With r²SCAN, we obtain for the neutral point defect V_Ti in TaTi4C5 [I4/m, no. 87] (supercell of 30 atoms) a DOS within ~0.4 eV of EF of 0.254 states/eV per atom.

Calculations on a (100)-oriented Pt5Al surface [C2/m, no. 12] (5.7-Å-thick slab) with HISS yield a workfunction of 5.4 eV.

With r²SCAN, we obtain for a slab model of the (100) surface of BaInP (≈8-Å-thick layer with the outermost Ba substituted by Sr, indices in the ordered crystal's lattice basis) a workfunction of 3.5 eV.

Calculations on a (11-20)-oriented InAl2B2As5 surface [R3m, no. 160] (7.6-Å-thick slab) with r²SCAN yield an avg. NN distance rNN of 2.230 Å, a separation of the film's two opposite outermost atomic planes of 7.201 Å and a smallest interatomic separation of 2.034 Å.

With GGA-PBEsol, we obtain for Cd4HgSTe4 [R3m] (remark: without LO-TO splitting) an ω_max(Γ) of 263 1/cm.

Calculations on the (11-20) surface of Ti2CSb [R-3m] (8.0 Å film) with GGA-PBEsol yield a DOS within ~0.2 eV of EF of 0.823 states/eV per atom.

With GGA-PBEsol, we obtain for CaMgLaPt2 [F222, no. 22] an average volume per atom of 23 A^3/atom.

With HISS+SOC, we obtain for a slab model of the (100) surface of InBiS2 (≈12-Å-thick layer with the outermost S substituted by O, indices in the ordered crystal's lattice basis) a calculated bandgap of 0.0 eV.